Computed values

[r²SCAN+D3(BJ)] WHfS4 (P-6m2): density = 6.833 g/cm³, mean distance to the nearest neighbour = 2.476 Å, lattice constant a = 3.339 Å, lattice constant c = 12.35 Å, mean distance from the Hf site to its 6 nearest neighbours = 2.506 Å
[GGA-PBEsol] hcp lutetium: density = 10.56 g/cm³, mean distance to the nearest neighbour = 3.335 Å, lattice constant a = 3.444 Å, lattice constant c = 5.354 Å, mean distance from the Lu site to its 12 nearest neighbours = 3.390 Å; vs measured: density = 9.84 g/cm³ (hcp), a = 3.505, c = 5.549 Å (hcp, 297 K)